Simulation summary

## ZrRhBi (F-43m), +2% biaxial strain in the (001) plane
DFT-PBEsol results
volume: 22 Å³ per atom